Compound	Symmetry	Theory	Distance to the next valence band of its spin [eV]
double perovskite IrNiO$_{6}$Sr$_{2}$	P2$_{1}$/c, no. 14	r2SCAN+U	0.00
MnTe2O5	Pbcn	r2SCAN+U	0.17